1. ZrO₂ model cluster Zr(OH)₂F-OZr(OH)₃ at the second intermediate of its zirconium–oxygen bond cleavage by HF in aqueous medium, 3 further explicit waters, etchant at 1 mol/L, a path on which the metal first binds the new group; at this point: with the bond whole and a new group other than water on the metal: ωB97M-V/SMD//B3LYP-D4 Zr–O(leaving group) Wiberg bond index 0.45, IAO-derived charge of the zirconium center 1.81 e, IAO-derived partial atomic charge on the O being displaced -0.83 e
2. first transition state in the aqueous cleavage of the Zr-O bond of Zr(OSiH3)2(OH)-OSiH3 (a cluster model of a silicate of Zr) by H3PO4, 3 further explicit waters, etchant at 1 mol/L, a path on which the metal first binds the new group; at this point: Zr-O forms: ωB97M-V/SMD//B3LYP-D4 Zr–O(leaving group) Wiberg bond index 0.87, IAO-derived charge of the zirconium center 1.75 e, IAO-derived partial atomic charge on the O being displaced -0.91 e, Wiberg index for the partially formed Zr-O bond 0.12
3. first intermediate in the cleavage of the Zr–O bond of the ZrO₂ cluster model Zr(OH)₃-OZr(OH)₃ by H₃PO₄ in aqueous solution, 2 further explicit waters, etchant at 1 mol/L, a path on which the metal first binds the new group; at this point: with the bond whole and a new group other than water on the metal: ωB97M-V/SMD//B3LYP-D4 Zr–O(leaving group) Wiberg bond index 0.81, IAO-derived charge of the zirconium center 1.70 e, IAO-derived partial atomic charge on the O being displaced -0.81 e